DFT results

| Crystal | Symmetry | Case | Method | Remark | Isotropic ⁶⁹Ga hyperfine coupling a [MHz] | Axial ⁶⁹Ga hyperfine coupling b (A∥ = a + 2b) [MHz] |
|---|---|---|---|---|---|---|
| wurtzite GaN | P63mc | interstitial W, charge +1, spin 1/2, about Cs symmetry, nucleus: Ga with 4 N at 1.89 to 1.98 Å and 1 W at 2.57 Å, 2.57 Å from the atom with the most spin | DD-PBE0 on HSE06 geometries | the isotropic part lacks core polarization | -31.7 | 2.78 |